Computed values

At the PET-OMat-S (machine-learned potential) level, monoclinic vanadium titanium rhenium sulfide (V2TiReS8) in Pm (remark: doubtful: it includes the strain energy of another functional's geometry) shows an energy relative to the Pmm2 ordering with 57% unlike pairs of -11.94 meV per atom.